According to HSE06 band edges on the r²SCAN+rVV10 line-up, a wurtzite Al0.67Sc0.33N(0001) film sandwiched between two Pt(111) electrodes under short-circuit boundary conditions (8 cation planes thick, ordered alloy with zigzag chains of the rarer cation, fcc Pt strained to fit the film, abrupt single-domain model, with 1 N removed and 1 O added for each outermost cation at its top interface, polarized toward the top interface) (remark: this method missed its lab check; a band edge is near the Fermi level in r2SCAN+rVV10, so carriers may spill into the film) has a Schottky barrier for electrons Φ_Bn (P away from the contact) of 1.91 eV, an electron SBH at the interface on the head side of the polarization vector of 0.22 eV, a Schottky barrier for holes Φ_Bp (P away from the contact) of 1.84 eV and a hole injection barrier at the electrode to which the polarization points of 3.52 eV.
At the spin-polarized r²SCAN+rVV10 on geometries relaxed without spin level, the short-circuited TiN(111)/Pca2_1-Hf0.5Zr0.5O2(001)/TiN(111) heterostructure with each electrode terminated by its Ti plane (8 cation planes thick, ordered alloy, rock-salt TiN strained to fit the film, single domain, polarization counted from cubic fluorite, with Si in place of all the outermost cations at its top interface, polarized toward the top interface) (remark: the same calculation in HSE06 missed its lab check; an interface reacted) shows a Schottky barrier for electrons Φ_Bn (P away from the contact) of 0.81 eV, an electron SBH at the interface on the head side of the polarization vector of 0.40 eV, a Schottky barrier for holes Φ_Bp (P away from the contact) of 3.78 eV and a hole injection barrier at the electrode to which the polarization points of 4.18 eV.
At the r²SCAN+rVV10 level, an orthorhombic (Pca2_1) Hf0.5Zr0.5O2(001) ferroelectric capacitor with Mo(110) electrodes at zero bias (8 cation planes thick, ordered alloy, bcc Mo strained to fit the film, abrupt single-domain model, polarization counted from cubic fluorite, with Zn in place of all the outermost cations and 1 O removed for each outermost cation at its top interface, polarized toward the top interface) (remark: the same calculation in HSE06 missed its lab check; the film became distorted at an interface) shows a Schottky barrier for electrons Φ_Bn (P away from the contact) of 1.63 eV, an electron SBH at the interface on the head side of the polarization vector of 1.68 eV, a Schottky barrier for holes Φ_Bp (P away from the contact) of 2.94 eV and a hole injection barrier at the electrode to which the polarization points of 2.89 eV.